Computed values

## anatase TiO$_2$(001) after O-to-F exchange of 3.1 O atoms/nm² (2 F per O removed), starting from the clean surface, 1.28 nm² cell
r2SCAN+rVV10 results
remark: from a provisional projection; the starting surface has a lower form
mean ICOHP for F-Ti pairs where the added F binds to 1 Ti: -6.44 eV
mean ICOBI per F–Ti bond, added F with 1 Ti neighbours: 0.95